First-principles data

Within r2SCAN, monoclinic Sc₆SbAs₂Se₃ (No. 12) is found to have a Vzz(Sb) of -0.95 ×10²¹ V/m², a η of the EFG at Sb of 0.65, a modulus of the antimony nuclear quadrupole coupling e²Qq/h of 12.5 MHz, a highest nuclear quadrupole resonance frequency of antimony of 3.51 MHz, a Vzz(As) of 0.49 ×10²¹ V/m² and a η of the EFG at As of 0.65.

orthorhombic copper palladium rhodium selenide (CuPdRhSe₄) (No. 74) was studied in r2SCAN, where its Vzz(Cu) equals 0.18 ×10²¹ V/m², its η of the EFG at Cu equals 0.19, its modulus of the copper nuclear quadrupole coupling e²Qq/h equals 0.960 MHz, its highest nuclear quadrupole resonance frequency of copper equals 0.483 MHz, its Vzz(Rh) equals -3.99 ×10²¹ V/m² and its η of the EFG at Rh equals 0.24.

monoclinic La₆Si₂N (No. 14) was studied in r2SCAN, where its Vzz(Si) equals -1.75 ×10²¹ V/m², its η of the EFG at Si equals 0.92, its Vzz(N) equals 0.47 ×10²¹ V/m², its η of the EFG at N equals 0.76, its modulus of the nitrogen nuclear quadrupole coupling e²Qq/h equals 0.234 MHz and its highest nuclear quadrupole resonance frequency of nitrogen equals 0.220 MHz.

Sr2Cu4BiAs3 (P-4m2) was studied in r2SCAN, where its Vzz(Sr) equals 2.18 ×10²¹ V/m², its η of the EFG at Sr equals 0.04, its modulus of the strontium nuclear quadrupole coupling e²Qq/h equals 16.1 MHz, its highest nuclear quadrupole resonance frequency of strontium equals 2.68 MHz, its Vzz(Bi) equals -73.0 ×10²¹ V/m² and its η of the EFG at Bi equals 0.00.

Cr4MnGa (C2/m) was studied in r2SCAN, where its Vzz(Mn) equals 1.69 ×10²¹ V/m², its η of the EFG at Mn equals 0.14, its modulus of the manganese nuclear quadrupole coupling e²Qq/h equals 13.5 MHz, its highest nuclear quadrupole resonance frequency of manganese equals 4.03 MHz, its Vzz(Ga) equals -0.69 ×10²¹ V/m² and its η of the EFG at Ga equals 0.83.

Within r2SCAN, hexagonal samarium chromium germanide (SmCrGe₃) (No. 194) is found to have a Vzz(Cr) of -1.71 ×10²¹ V/m², a η of the EFG at Cr of 0.00, a modulus of the chromium nuclear quadrupole coupling e²Qq/h of 6.22 MHz, a highest nuclear quadrupole resonance frequency of chromium of 3.11 MHz, a Vzz(Ge) of -1.77 ×10²¹ V/m² and a η of the EFG at Ge of 0.13.

Within r2SCAN, KPaGeO5 (C2/c) is found to have a Vzz(K) of 2.92 ×10²¹ V/m², a η of the EFG at K of 0.84, a modulus of the potassium nuclear quadrupole coupling e²Qq/h of 4.25 MHz, a highest nuclear quadrupole resonance frequency of potassium of 2.37 MHz, a Vzz(Pa) of 37.9 ×10²¹ V/m² and a η of the EFG at Pa of 0.32.

Within r2SCAN+rVV10, Nb2F13 (P-1) is found to have a Vzz(Nb) of 12.3 ×10²¹ V/m², a η of the EFG at Nb of 0.86, a modulus of the niobium nuclear quadrupole coupling e²Qq/h of 94.8 MHz and a highest nuclear quadrupole resonance frequency of niobium of 14.8 MHz.

trigonal lead uranium tantalum sulfide (PbUTaS₆) (No. 163) was studied in r2SCAN+rVV10, where its Vzz(S) equals 3.92 ×10²¹ V/m², its η of the EFG at S equals 0.18, its modulus of the sulfur nuclear quadrupole coupling e²Qq/h equals 6.58 MHz and its highest nuclear quadrupole resonance frequency of sulfur equals 3.31 MHz.

monoclinic Rb₂Na₂CmO₄ (No. 12) was studied in r2SCAN, where its Vzz(Rb) equals -9.86 ×10²¹ V/m², its η of the EFG at Rb equals 0.89, its modulus of the rubidium nuclear quadrupole coupling e²Qq/h equals 31.8 MHz, its highest nuclear quadrupole resonance frequency of rubidium equals 17.9 MHz, its Vzz(Na) equals 1.76 ×10²¹ V/m² and its η of the EFG at Na equals 0.99.

Within r2SCAN, BaNi2Zn3 (Cmcm) is found to have a Vzz(Ba) of -14.9 ×10²¹ V/m², a η of the EFG at Ba of 0.20, a modulus of the barium nuclear quadrupole coupling e²Qq/h of 85.1 MHz, a highest nuclear quadrupole resonance frequency of barium of 42.8 MHz, a Vzz(Ni) of -3.71 ×10²¹ V/m² and a η of the EFG at Ni of 0.12.

monoclinic Ba-Sr-Pd compound Ba₂Sr₂Pd₃ (No. 12) was studied in r2SCAN, where its Vzz(Ba) equals 3.03 ×10²¹ V/m², its η of the EFG at Ba equals 0.86, its modulus of the barium nuclear quadrupole coupling e²Qq/h equals 17.3 MHz, its highest nuclear quadrupole resonance frequency of barium equals 9.66 MHz, its Vzz(Sr) equals 6.00 ×10²¹ V/m² and its η of the EFG at Sr equals 0.85.

Ba(OH)Br·2H2O (P4/nmm) was studied in r2SCAN+rVV10, where its Vzz(Ba) equals 0.59 ×10²¹ V/m², its η of the EFG at Ba equals 0.00, its modulus of the barium nuclear quadrupole coupling e²Qq/h equals 3.35 MHz, its highest nuclear quadrupole resonance frequency of barium equals 1.68 MHz, its Vzz(Br) equals -3.43 ×10²¹ V/m² and its η of the EFG at Br equals 0.00.

Within r2SCAN, Rh5SnB2 (Immm) is found to have a Vzz(Sn) of 12.4 ×10²¹ V/m², a η of the EFG at Sn of 0.10, a Vzz(B) of 0.24 ×10²¹ V/m², a η of the EFG at B of 0.58, a modulus of the boron nuclear quadrupole coupling e²Qq/h of 0.232 MHz and a highest nuclear quadrupole resonance frequency of boron of 0.123 MHz.

monoclinic C₁₆H₁₉OP (No. 4) was studied in r2SCAN+rVV10, where its Vzz(P) equals -1.96 ×10²¹ V/m², its η of the EFG at P equals 0.30, its Vzz(O) equals 8.62 ×10²¹ V/m², its η of the EFG at O equals 0.02, its modulus of the oxygen nuclear quadrupole coupling e²Qq/h equals 5.34 MHz and its highest nuclear quadrupole resonance frequency of oxygen equals 1.60 MHz.

Ni2FeSe3 (P21/m) was studied in r2SCAN+rVV10, where its Vzz(Fe) equals -4.15 ×10²¹ V/m² and its η of the EFG at Fe equals 0.09.

cubic lanthanum ruthenium phosphide (LaRu₄P₁₂) (No. 204) was studied in r2SCAN, where its Vzz(La) equals 0.00 ×10²¹ V/m², its Vzz(Ru) equals 6.79 ×10²¹ V/m², its η of the EFG at Ru equals 0.00, its modulus of the ruthenium nuclear quadrupole coupling e²Qq/h equals 75.5 MHz, its highest nuclear quadrupole resonance frequency of ruthenium equals 22.7 MHz and its Vzz(P) equals -5.71 ×10²¹ V/m².

Within r2SCAN, SrTbAl3O7 (Cmm2) is found to have a Vzz(Sr) of -7.47 ×10²¹ V/m², a η of the EFG at Sr of 0.53, a modulus of the strontium nuclear quadrupole coupling e²Qq/h of 55.1 MHz and a highest nuclear quadrupole resonance frequency of strontium of 8.97 MHz.

Within r2SCAN+rVV10, cubic calcium thorium telluride (Ca₆ThTe₈) (No. 225) is found to have a Vzz(Ca) of 0.039 ×10²¹ V/m², a η of the EFG at Ca of 0.28, a modulus of the calcium nuclear quadrupole coupling e²Qq/h of 0.039 MHz, a highest nuclear quadrupole resonance frequency of calcium of 0.008 MHz and a Vzz(Th) of 0.00 ×10²¹ V/m².

orthorhombic La-Ni-Au compound La₂NiAu (No. 26) was studied in r2SCAN, where its Vzz(Ni) equals -2.93 ×10²¹ V/m², its η of the EFG at Ni equals 0.13, its modulus of the nickel nuclear quadrupole coupling e²Qq/h equals 11.5 MHz and its highest nuclear quadrupole resonance frequency of nickel equals 5.75 MHz.

hexagonal Zr-Rh-Al compound Zr₂RhAl₃ (No. 194) was studied in r2SCAN, where its Vzz(Al) equals -1.51 ×10²¹ V/m², its η of the EFG at Al equals 0.29, its modulus of the aluminum nuclear quadrupole coupling e²Qq/h equals 5.35 MHz and its highest nuclear quadrupole resonance frequency of aluminum equals 1.58 MHz.

triclinic C₁₈H₂₂CuN₄O₈ (No. 2) was studied in r2SCAN+rVV10, where its Vzz(Cu) equals -6.23 ×10²¹ V/m², its η of the EFG at Cu equals 0.85, its modulus of the copper nuclear quadrupole coupling e²Qq/h equals 33.2 MHz and its highest nuclear quadrupole resonance frequency of copper equals 18.5 MHz.

Within r2SCAN, tetragonal Sr-Mg-In-Al compound SrMgIn₂Al (No. 119) is found to have a Vzz(Al) of -0.63 ×10²¹ V/m², a η of the EFG at Al of 0.00, a modulus of the aluminum nuclear quadrupole coupling e²Qq/h of 2.22 MHz and a highest nuclear quadrupole resonance frequency of aluminum of 0.666 MHz.

Within r2SCAN+U, monoclinic Na₅LiNi₂(CO₃)₂(PO₄)₂ (No. 6) is found to have a Vzz(Li) of 0.153 ×10²¹ V/m², a η of the EFG at Li of 0.85, a modulus of the lithium nuclear quadrupole coupling e²Qq/h of 0.148 MHz and a highest nuclear quadrupole resonance frequency of lithium of 0.082 MHz.